Simulation summary

formula, case, theory, remark, result
R-type BN homobilayer with Ab Bc stacking, "stacking listed bottom to top, anions in uppercase, symmetric dual-gate doping, electronic temperature 300 K, fixed atomic positions", r2SCAN+rVV10, not checked against measurements; rough if the carriers fill a light pocket, Fermi level relative to the valence band maximum at a hole density of 3×10¹³ cm⁻² 3 meV; Fermi level relative to the valence band maximum at a hole density of 1×10¹³ cm⁻² 30 meV; Fermi level relative to the valence band maximum at a hole density of 0.3×10¹³ cm⁻² 58 meV
3-layer stack of InSe in AbbA CaaC AbbA stacking, "stacking listed bottom to top, anions in uppercase, symmetric dual-gate doping, electronic temperature 300 K, fixed atomic positions", DFT-LDA, not checked against measurements; rough if the carriers fill a light pocket, Fermi level relative to the valence band maximum at a hole density of 3×10¹³ cm⁻² 14 meV; Fermi level relative to the valence band maximum at a hole density of 1×10¹³ cm⁻² 50 meV; Fermi level relative to the valence band maximum at a hole density of 0.3×10¹³ cm⁻² 84 meV; Fermi level (CBM set to zero) when doped with 0.3×10¹³ electrons per square centimetre 72 meV; Fermi level (CBM set to zero) when doped with 1×10¹³ electrons per square centimetre 154 meV; Fermi level (CBM set to zero) when doped with 3×10¹³ electrons per square centimetre 428 meV
"few-layer WS2 (N = 3, stacking order AbA BcB AbA)", "stacking listed bottom to top, anions in uppercase, symmetric dual-gate doping, electronic temperature 300 K, fixed atomic positions", DFT-LDA, not checked against measurements; rough if the carriers fill a light pocket, Fermi level relative to the valence band maximum at a hole density of 3×10¹³ cm⁻² -99 meV; Fermi level relative to the valence band maximum at a hole density of 1×10¹³ cm⁻² -23 meV; Fermi level relative to the valence band maximum at a hole density of 0.3×10¹³ cm⁻² 20 meV; Fermi level (CBM set to zero) when doped with 0.3×10¹³ electrons per square centimetre -73 meV; Fermi level (CBM set to zero) when doped with 1×10¹³ electrons per square centimetre -40 meV; Fermi level (CBM set to zero) when doped with 3×10¹³ electrons per square centimetre -6 meV
4-layer WSe2 with AbA BcB AbA BcB stacking, "stacking listed bottom to top, anions in uppercase, symmetric dual-gate doping, electronic temperature 300 K, fixed atomic positions", rev-vdW-DF2, not checked against measurements; rough if the carriers fill a light pocket, Fermi level relative to the valence band maximum at a hole density of 3×10¹³ cm⁻² -59 meV; Fermi level relative to the valence band maximum at a hole density of 1×10¹³ cm⁻² -12 meV; Fermi level relative to the valence band maximum at a hole density of 0.3×10¹³ cm⁻² 28 meV; Fermi level (CBM set to zero) when doped with 0.3×10¹³ electrons per square centimetre -66 meV; Fermi level (CBM set to zero) when doped with 1×10¹³ electrons per square centimetre -32 meV; Fermi level (CBM set to zero) when doped with 3×10¹³ electrons per square centimetre 3 meV
H-stacked WS2-on-MoS2 bilayer in metal-over-metal (AbA CbC) registry, "notation starts at the bottom, capitals mark anions, common in-plane lattice imposed, charge added by symmetric dual gating, carriers thermalized at 300 K, structure kept fixed", DFT-LDA, not checked against measurements; rough if the carriers fill a light pocket, Fermi level relative to the valence band maximum at a hole density of 3×10¹³ cm⁻² -59 meV; Fermi level relative to the valence band maximum at a hole density of 1×10¹³ cm⁻² -4 meV; Fermi level relative to the valence band maximum at a hole density of 0.3×10¹³ cm⁻² 35 meV; Fermi level (CBM set to zero) when doped with 0.3×10¹³ electrons per square centimetre -71 meV; Fermi level (CBM set to zero) when doped with 1×10¹³ electrons per square centimetre -47 meV; Fermi level (CBM set to zero) when doped with 3×10¹³ electrons per square centimetre -14 meV